Calculated properties

| Compound | Space group | System | Functional | Remark | Result |
|---|---|---|---|---|---|
| monoclinic ZrO2 | P21/c | Ca on Zr's site next to N on O's site, charge +3, at a 3-fold site of O, C1 symmetry, local vibrational mode: the 2nd highest of 3, mainly a stretch of O-N | HSE06 at r2SCAN's lattice | its lab check passed, but had no case like this; the structure may be metastable in r2SCAN | harmonic wavenumber 1311 1/cm |
| β-Si3N4(0001) with 6.0 NH2 and 6.0 NH per nm² | - | band of the Si-N stretch of NH2 bonded to Si (mixed with the motion of the slab's own bonds; 2 modes per cell) at the reacting site after the step N-H* + RuCp2 → N-Ru(C5H5)* + CpH, 1.5 nm² cell | HSE06-D3(BJ) | such values missed their lab check in r2SCAN+rVV10; the product may have lower forms | harmonic band position averaged over modes with intensities as weights 877 1/cm |
| bare Ir(111) | - | band of the bend of CH bonded to two C and Ru (mixed with the rock of CH2 bonded to two C; the 4th highest in wavenumber of 5 such; 8 modes per cell) at the reacting site after the step Ru(EtCp)2 → C14H17Ru* + H* (Ru(EtCp)2 dissociates at a C-H bond of an ethyl's CH3), 1.0 nm² cell | rev-vdW-DF2 | such values missed their lab check in r2SCAN+rVV10; the product may have lower forms | harmonic band position averaged over modes with intensities as weights 871 1/cm |
| amorphous SiO2 surface carrying 4.1 × 10¹⁴ OH/cm² | - | band of the symmetric Ru-C stretch of CH bonded to two C and Ru (mixed with the Ru-O stretch of OH bonded to Ru and Si; one mode per cell) at the reacting site before the step O-H* + O-Ru(C5H5)* → (O)2Ru* + CpH (earlier: RuCp2 binds at O-H and loses Cp as CpH), in-plane cell area of 1.5 nm² | PBEsol | such values missed their lab check in r2SCAN+rVV10; one small patch, and a learned potential made the glass; less sure, as it couples to atoms that were held | harmonic wavenumber 413 1/cm |
| 2H-WSe2 | P63/mmc | P-Mo pair (PSe–MoW), 2H polytype, at the measured lattice, charge -1, Cs symmetry, local vibrational mode: the highest of 4 | r2SCAN | - | harmonic wavenumber 388 1/cm |
| Si(100)-(2×1) with 0.5 ML OH and 0.5 ML H (one of each on every dimer, OH all on one side of the row) | - | band of the Mo-O stretch of O bonded to Mo and Si (mixed with the Si-O stretch of O bonded to Mo and Si; one mode per cell) at the reacting site after the step O-H* + MoO2Cl2 → O-MoO2Cl* + HCl, in-plane cell area of 1.2 nm² | rev-vdW-DF2 | the product may have lower forms | harmonic wavenumber 529 1/cm |
| polar orthorhombic HfO2 | Pca21 | H-Zr pair (H_i–Zr_Hf), charge -1, C1 symmetry, local vibrational mode: the 2nd highest of 3 | PBEsol at r2SCAN's lattice | - | harmonic wavenumber 1302 1/cm |
| bixbyite In2O3 | - | Si-Ge pair (SiIn–GeIn), charge +2, C1 symmetry, local vibrational mode: the 4th highest of 5 found about its light atoms, mainly a stretch of O-Si | r2SCAN | its lab check passed, but had no case like this | harmonic wavenumber 701 1/cm; harmonic wavenumber for ²⁸Si → ³⁰Si isotopic substitution at the Si atom of the defect 698 1/cm |
| alpha-GaN | - | Li-B pair (LiGa–BGa), charge -2, C1 symmetry, local vibrational mode: the 2nd highest of 8 found about its light atoms | PBEsol at r2SCAN's lattice | further local modes may be missing; may lie within the host's longitudinal optical band | harmonic wavenumber 749 1/cm |
| bare Mo(110) | - | band of the skeletal bend at CH bonded to two C and two Mo (mixed with the bend of CH bonded to two C and two Mo; the higher in wavenumber of 2 such; one mode per cell) at the reacting site before the step C5H5* + H* → CpH (earlier: CpH dissociates at a bond to H), 1.1 nm² cell | rev-vdW-DF2 | such values missed their lab check in r2SCAN+rVV10 | harmonic wavenumber 702 1/cm |
| amorphous InGaZnO4 with 6.9 OH per nm² | - | band of the skeletal bend at N bonded to two C and Si (the higher in wavenumber of 2 such; one mode per cell) at the reacting site before the step O-H* + O-SiH2(NEt2)* → (O)2SiH2* + HNEt2 (earlier: SiH2(NEt2)2 binds at O-H and loses NEt2 as HNEt2), 1.2 nm² cell | PBEsol | such values missed their lab check in r2SCAN+rVV10; one small patch, and a learned potential made the glass | harmonic wavenumber 484 1/cm |
| tetragonal TiSrO3 | I4/mcm | H-Mg pair (H_i–Mg_Ti), charge -1, Cs symmetry, local vibrational mode: the 3rd highest of 3, a bend or wag of H across its bond to O | PBEsol at r2SCAN's lattice | the perfect host has unstable modes in r2SCAN | harmonic wavenumber 997 1/cm |
| cuprite (Cu2O) | - | H-Na pair (H_i–Na_Cu), charge +1, C1 symmetry, local vibrational mode: the 5th highest of 6, mostly of atoms other than the defect's H, in a phonon gap | r2SCAN | its lab check passed, but had no case like this; the structure may be metastable in r2SCAN | harmonic wavenumber 420 1/cm; harmonic frequency with the defect's H replaced by D 403 1/cm; harmonic LVM frequency with one ¹⁶O located 0.98 Å from the defect H replaced by ¹⁸O 404 1/cm |
| bare Ru(0001) surface | - | band of the rock of CH3 bonded to N (the 2nd highest in wavenumber of 3 such; one mode per cell) at the reacting site before the step NMe2* → MeN=CH2* + H* (earlier: NMe2 is adsorbed alone), in-plane cell area of 1.0 nm² | PBEsol | such values missed their lab check in r2SCAN+rVV10 | harmonic wavenumber 1058 1/cm |
| bare Al(111) surface | - | band of the Al-F stretch of F bonded to Al and Mo (mixed with the Mo-F stretch of F bonded to Mo; the higher in wavenumber of 2 such; one mode per cell) at the reacting site after the step MoF6 → MoF5* + F*, in-plane cell area of 1.1 nm² | r2SCAN+rVV10 | such values missed their lab check in r2SCAN+rVV10; the product may have lower forms | harmonic wavenumber 594 1/cm |
| 2H-MoS2 | P63/mmc | Ta on Mo's site next to interstitial H, 2H polytype, at the measured lattice, charge 0, C2v symmetry, local vibrational mode: the 2nd highest of 4 | PBEsol | - | harmonic wavenumber 1528 1/cm |
| zircon (ZrSiO4) | - | H-Y pair (H_i–Y_Zr), charge 0, C1 symmetry, local vibrational mode: the 4th highest of 4, a bend or wag of H across its bond to O, in a phonon gap | r2SCAN | its lab check passed, but had no case like this; the structure may be metastable in r2SCAN | harmonic wavenumber 761 1/cm |
| hydroxylated α-Al2O3(0001) (15.3 bridging OH/nm²) | - | band of the O-H stretch of OH bonded to two Al (3 modes per cell) at the reacting site after the step O-H* + HfI4 → O-HfI3* + HI, in-plane cell area of 1.4 nm² | r2SCAN+rVV10 | such values missed their lab check in r2SCAN+rVV10; the product may have lower forms | harmonic band position averaged over modes with intensities as weights 3781 1/cm; Morse-corrected vibrational frequency 3588 1/cm; harmonic band position after H → D exchange 2753 1/cm |
| bixbyite Sc2O3 | - | H-F pair (H_i–F_O), charge -1, C1 symmetry, local vibrational mode: the highest of 3 | PBEsol at r2SCAN's lattice | - | harmonic wavenumber for a supercell of 80 lattice sites with single-k-point sampling 1360 1/cm |
| clean Si0.25Ge0.75(001)-2×1 | - | band of the scissor of SiH2 bonded to C and Si (one mode per cell) at the reacting site after the step SiH3CH3(g) → SiH2CH3* + H* (at the two atoms of one dimer (bare Si and bare Si)), 2.5 nm² cell | r2SCAN+rVV10 | the product may have lower forms | harmonic wavenumber 933 1/cm; harmonic band position after H → D exchange 689 1/cm |
| zincblende InP | F-43m | O-Mg pair (OP–MgIn), charge 0, C3v symmetry, local vibrational mode: the highest of 4, shared by the defect's Mg and O | r2SCAN | may lie within the host's longitudinal optical band | harmonic wavenumber 358 1/cm; harmonic wavenumber for a supercell of 64 lattice sites with single-k-point sampling 359 1/cm; harmonic frequency ω with the defect oxygen atom labeled as ¹⁸O instead of ¹⁶O 347 1/cm; vibrational frequency in the harmonic approximation with magnesium-26 rather than magnesium-24 in the defect center 355 1/cm |
| cubic GaAs | - | Li interstitial (Li_i), charge +1, Td symmetry, local vibrational mode: the only one, 3-fold degenerate | r2SCAN | - | harmonic wavenumber 377 1/cm; harmonic wavenumber for a supercell of 64 lattice sites with single-k-point sampling 376 1/cm; harmonic frequency with ⁶Li replacing ⁷Li at the defect's Li site 404 1/cm |
| sphalerite-type ZnS(110) with a 2:1 mix of molecular and dissociated (SH + H) H2S, totaling one molecule per surface Zn | - | band of the less bonded S-H stretch of hydrogen-bonded SH2 bonded to Zn (the higher in wavenumber of 2 such; one mode per cell) at the reacting site after the step S-H* + SiMe3(NMe2) → S-SiMe3* + HNMe2, in-plane cell area of 1.2 nm² | rev-vdW-DF2 | the product may have lower forms | harmonic wavenumber 2378 1/cm |
| periclase (MgO) | - | Sc-B pair (ScMg–BMg), charge -1, Cs symmetry, local vibrational mode: the only one, mainly a stretch of O-B | HSE06 at r2SCAN's lattice | its lab check passed, but had no case like this | harmonic wavenumber 1145 1/cm |